According to MS-B86bl, Mo<sub>3</sub>Nb<sub>2</sub>Ta (010) (Amm2) (slab thickness = 6.4 Å) (remark: doubtful: it includes the strain energy of another functional's geometry) has a surface energy σ of 3.28 J/m².
According to DFT (PBEsol), a neutral W-on-Ge antisite in W3Ge (Pm-3n) (32-atom cell) has an electronic density of states near the Fermi level (within about 0.4 eV) of 0.525 states/eV per atom.
At the HISS level, ordered Cd<sub>0.8</sub>Zn<sub>0.2</sub>S (11-20) (R3m) (slab thickness = 6.1 Å) shows an ionisation energy of 6.84 eV.
According to PBEsol+DMFT, SnNi<sub>2</sub>Hf<sub>2</sub> (100) (P4<sub>2</sub>/mnm) (slab thickness = 3.5 Å) has a maximum long-time d-shell magnetic moment in the paramagnetic phase of 0.071 μ_B, a maximum instantaneous local moment of a d shell of 1.041 μ_B and a quasiparticle mass renormalisation of 1.100.